* (010)-oriented intermetallic CoCu3 surface (space group #12), 4.9-Å-thick slab: WC (remark: doubtful: it includes the strain energy of another functional's geometry) surface energy 2.5 J/m2
* (110)-oriented intermetallic VPd surface (space group #123), 9.4-Å-thick slab: SevenNet-l3i5 (machine-learned potential) surface energy 2.0 J/m2
* (110)-oriented V3SiC surface (space group #63), 5.8-Å-thick slab: r²SCAN+rVV10 surface energy 3.3 J/m2
* NaO (sodium oxide) (space group #71), (100) face, 12.5-Å-thick slab: r²SCAN+D4 (remark: doubtful: it includes the strain energy of another functional's geometry) surface energy 0.8 J/m2
* In2BiTe (space group Cmcm), (001) surface, 12.4 Å film: PBEsol surface energy 0.2 J/m2
* (100)-oriented perovskite CaSnO3 surface, 8.5-Å-thick slab: rigid-ion Morse (force field) surface energy 1.8 J/m2
* (110)-oriented intermetallic Au2Ag7Ga2 surface (space group #12), 4.6-Å-thick slab: LDA (remark: doubtful: it includes the strain energy of another functional's geometry) surface energy 1.3 J/m2
* MgSnZn2O4 (space group Cm), (010) surface, 6.7 Å film: HSE06 (remark: doubtful: it includes the strain energy of another functional's geometry) surface energy 0.4 J/m2
* Y2ScN3 (space group P-3m1), (11-20) surface, 8.4 Å film: PBEsol surface energy 2.5 J/m2
* ScCoC2 (scandium cobalt carbide) (space group #129), (100) face, 8.3-Å-thick slab: r2SCAN surface energy 2.4 J/m2
* TiPdNiAu (space group I-4m2), (100) surface, 9.6 Å film: EAM (force field) surface energy 1.4 J/m2
* Pb3Sn2STe4 (space group R3m), (11-20) surface, 4.4 Å film: LDA (remark: doubtful: it includes the strain energy of another functional's geometry) surface energy 0.4 J/m2
* Pd2NiTe4 (palladium nickel telluride) (space group #12), (010) face, 10.2-Å-thick slab: PET-OMat-S (machine-learned potential) surface energy 0.5 J/m2
* YNbSi (space group I4/mmm), (100) surface, 7.9 Å film: optPBE-vdW (remark: doubtful: it includes the strain energy of another functional's geometry) surface energy 1.9 J/m2
* (010)-oriented intermetallic NiAu5Cu6 surface (space group #65), 5.8-Å-thick slab: EAM (force field) surface energy 1.3 J/m2
* (010)-oriented intermetallic Ba2Sr3Pd surface (space group #71), 11.9-Å-thick slab: HSE12 (remark: doubtful: it includes the strain energy of another functional's geometry) surface energy 0.3 J/m2
* (0001)-oriented intermetallic Mg3Zr4 surface (space group #176), 9.9-Å-thick slab: rev-vdW-DF2 (remark: doubtful: it includes the strain energy of another functional's geometry) surface energy 1.3 J/m2
* (10-10)-oriented intermetallic ScRuIn surface (space group #189), 4.4-Å-thick slab: HSE06 (remark: doubtful: it includes the strain energy of another functional's geometry) surface energy 1.3 J/m2
* (001)-oriented intermetallic ScTiNi surface (space group #62), 7.3-Å-thick slab: PET-OMat-S (machine-learned potential) surface energy 1.6 J/m2
* (110)-oriented intermetallic SrTl surface (space group #221), 17.0-Å-thick slab: PBEsol surface energy 0.6 J/m2
* ScInS2 (scandium indium sulfide) (space group #166), (11-20) face, 3.7-Å-thick slab: PBEsol surface energy 0.5 J/m2
* Sc2MnGe2 (space group P4/mbm), (100) surface, 13.0 Å film: HSE06 (remark: not the ground state; doubtful: it includes the strain energy of another functional's geometry) surface energy 1.6 J/m2
* (110)-oriented intermetallic Co2Ni surface (space group #139), 5.2-Å-thick slab: PET-OMat-S (machine-learned potential) surface energy 2.5 J/m2
* (010)-oriented intermetallic LaNi2Zn5 surface (space group #71), 10.8-Å-thick slab: BLYP (remark: doubtful: it includes the strain energy of another functional's geometry) surface energy 1.2 J/m2